Computed values

| formula | system | theory | remark | E_seg relative to a substitutional site in bulk NiAl (negative if bound) [eV] |
|---|---|---|---|---|
| Ru substituting for Al at the coincidence interface of NiAl(110) with Si-terminated 3C-SiC(111) | substituting for Al 0.7 Å from the interface plane, one solute atom per 1.16 nm², matched at 10:14 surface cells, rotated by 10.9°, SiC strained by 1.4% and -0.6% | r2SCAN meta-GGA | not checked against measurements; an idealized interface, with no sites tried inside the SiC | -0.82 |